DFT results

Within HSE06 + spin-orbit coupling, the InxGa1−xP (x = 0.4375)–AlxGa1−xAs (x = 0.5) heterointerface, coherently strained to (001)-oriented GaAs is found to have an electron barrier from the first layer into the second of 0.187 eV, a hole barrier from the first layer into the second of -0.185 eV, a theoretical first layer's gap of 1.955 eV and a theoretical second layer's gap of 1.956 eV.

Within HSE06 + spin-orbit coupling, the InxGa1−xP (x = 0.0625)–In0.0625Al0.3125Ga0.625P heterointerface, coherently strained to (001)-oriented GaP is found to have an electron barrier from the first layer into the second of -0.175 eV, a hole barrier from the first layer into the second of 0.181 eV, a theoretical first layer's gap of 2.161 eV and a theoretical second layer's gap of 2.166 eV.

Within r2SCAN, a HfB2/GaN (10-10) stack is found to have an interface energy of 1.13 J/m².

HfO2 (001) (tetragonal zirconia structure) with a CuPd (110) overlayer was studied in r²SCAN+rVV10 (remark: this method failed a lab check: a work of adhesion's change between two substrates), where its work of separation equals 1.26 J/m², its work of adhesion (at most twice the metal's surface energy) equals 1.26 J/m² and its contact angle equals 111 degrees.

Al (100) [Fm-3m] on Ag2ZnSiO4 (010) [Pc] was studied in r²SCAN+rVV10 with HSE06 band edges (remark: this method failed a lab check: a barrier's change between two metals on one substrate), where its electron barrier equals 0.05 eV and its hole barrier equals 2.12 eV.

crystalline W3AlN4 on amorphous HfSiO4 with 2 O/nm² between them was studied in r²SCAN with HSE06 band edges (remark: a learned potential made the glass; doubtful), where its hole barrier equals 3.879 eV.

a RuB2/3C-SiC (110) stack was studied in r2SCAN, where its interface energy equals 2.51 J/m².

P4/mmm CoPt(001) on P4/nmm ThOTe(001) was studied in r²SCAN+rVV10, where its shortest distance across equals 2.56 Å and its interface dipole equals -0.23 eV.

a crystalline ZrN gate electrode on ZrO2 was studied in r²SCAN with HSE06 band edges (remark: a learned potential made the glass; doubtful), where its hole barrier equals 4.274 eV.

the AgSbO3–KTaxSb1−xO3 (x = 0.5) heterointerface, coherently strained to (001)-oriented AgSbO3 was studied in a dielectric-dependent hybrid + spin-orbit coupling, where its hole barrier from the first layer into the second equals 1.285 eV, its theoretical first layer's gap equals 1.001 eV and its theoretical second layer's gap equals 5.495 eV.

Within r²SCAN+rVV10 with HSE06 band edges, Zr3Ge (110) [P4_2/n] on Si3N4 (10-10) [P31c] (remark: this method failed a lab check: a barrier's change between two metals on one substrate) is found to have an electron barrier of 3.48 eV and a hole barrier of 2.66 eV.

the InxGa1−xSb (x = 0.375)–In0.5Al0.125Ga0.375Sb heterointerface, coherently strained to (110)-oriented In0.375Ga0.625Sb was studied in HSE06 + spin-orbit coupling, where its electron barrier from the first layer into the second equals 0.167 eV, its hole barrier from the first layer into the second equals 0.017 eV, its theoretical first layer's gap equals 0.260 eV and its theoretical second layer's gap equals 0.444 eV.